TiNb (space group Pm-3m) by r2SCAN -> E_f 0.09 eV per atom
WNi3P5 (space group Imm2, orthorhombic) by r2SCAN+rVV10 -> magnetization M 0.00 μB/atom
Y2PtZrO6 (space group Cm) by r2SCAN -> magnetization M 0.00 μB/atom
Cu3ZnO4 (space group P-4m2, tetragonal) by r2SCAN -> E_f -0.96 eV per atom
CrOs2Rh2 (space group R-3m, rhombohedral) by r2SCAN -> magnetization M 0.00 μB/atom
SrW3 (space group P-3m1, trigonal) by r2SCAN -> volume 26.9 A^3/atom
Ba2Sr2BeO5 (space group Pmc21, orthorhombic) by r2SCAN+rVV10 -> volume 16.9 A^3/atom
Mg3O2S (space group Pmc21, orthorhombic) by r2SCAN+rVV10 -> E_f -2.51 eV per atom
Na2MgSc2Te5 (space group P3m1) by r2SCAN -> B0 35 GPa
CrTc2O2F7 (space group C2, monoclinic) by r2SCAN+U -> volumetric mass density 4.55 g/cm3, signed distance to the hull of all other phases (positive above) 6 meV/atom
Mn3Ag (space group Cmcm) by r2SCAN -> shear elastic modulus 42 GPa, Young modulus 109 GPa
FeRu3 (space group Pm-3m, cubic), double counting: fixed, bands: pbesol, kelvin: 600 by PBEsol+DMFT at 600 K with a fixed double counting -> magnetic-ion character at the poorer band edge in DMFT, set to 0 if gapless or if a wide band determines the gap 0.00 %